Simulation summary

r2SCAN run on γ-titanium aluminide, Zr_Ti center, 1 in 16 finished: lattice constant a = 2.828 angstrom, cell length c = 4.067 angstrom, average nearest-neighbor distance at the 12-coordinate dopant site = 2.888 angstrom, change in cell volume per atom = 1.284 %
r2SCAN run on strontium calcium lead selenide Sr₂CaPbSe₄ in P2/m, #10, Bi_Pb center, 1 in 4 finished: lattice constant a = 7.485 angstrom, lattice parameter b = 4.430 angstrom, cell length c = 7.562 angstrom, average nearest-neighbor distance at the 6-coordinate dopant site = 3.065 angstrom, change in cell volume per atom = 0.143 %
r2SCAN run on Hf2TaNbC4 in I4/mmm, Si substituting for C (next to 4 Hf, 1 Nb and 1 Ta), 1 in 16 finished: lattice constant a = 4.599 angstrom, cell length c = 9.170 angstrom, average nearest-neighbor distance at the 6-coordinate dopant site = 2.422 angstrom, change in cell volume per atom = 3.046 %
r2SCAN run on HfTeSe₄, nanosheet finished: lattice constant a = 3.853 angstrom, lattice parameter b = 6.822 angstrom, vertical height h between the lowest and highest atoms = 3.179 angstrom
r2SCAN run on ordered In₀.₇₅Al₀.₂₅Sb in C2, #5 finished: lattice constant a = 9.133 angstrom, lattice parameter b = 12.91 angstrom, cell length c = 4.568 angstrom
r2SCAN run on ordered Ge₀.₄Si₀.₆C in P1, #1 finished: lattice constant a = 3.068 angstrom, lattice parameter b = 4.496 angstrom, cell length c = 8.542 angstrom
r2SCAN run on strontium tin fluoride SrSnF₆ in Fm3̄m, #225, Pb_Sn center, 1 in 4 finished: lattice constant a = 8.808 angstrom, average nearest-neighbor distance at the 6-coordinate dopant site = 2.054 angstrom, change in cell volume per atom = 1.800 %
r2SCAN run on strontium copper arsenide SrCuAs in I4₁md, #109 finished: lattice constant a = 4.277 angstrom, cell length c = 14.64 angstrom